First-principles data

formula, system, theory, remark, stable charge across the gap of Si [e]
regular Si-Si bond near the interface of SiO2 on Si(001) under 1.5% biaxial compression, "1.6 Å deep in the Si from interface 1, site with 1 O and 3 Si bonds", TASK, one site in one model; shallow levels aren't counted, 0.00
near-interfacial oxygen vacancy in the Si4O5N2/Si(001) system, "site in the amorphous Si4O5N2 film, 2.8 Å off interface 1, CN = 2 (Si)", r²SCAN, one site in one model; shallow levels aren't counted; includes a wider rearrangement of the stack, 0.00